Computed values

CuHfInNi (F-43m), Ti(Hf), substituted fraction x = 1/8 by SCAN → average DOS within approximately ±0.4 eV of the Fermi level 0.410 states/eV per atom
Al3RuTi2 (P6_3/mmc), neutral H(i), 36-atom supercell by optPBE-vdW → average DOS within approximately ±0.4 eV of the Fermi level 0.909 states/eV per atom
Ir6NiRu (P4/mmm), neutral V(Ir) (next to 8 Ir and 4 Ni), 32-atom supercell by HSEsol → average DOS within approximately ±0.4 eV of the Fermi level 0.858 states/eV per atom
BaCa2LaCu (P4/mmm), neutral Ar interstitial, 30-atom cell by HISS → average DOS within approximately ±0.4 eV of the Fermi level 0.859 states/eV per atom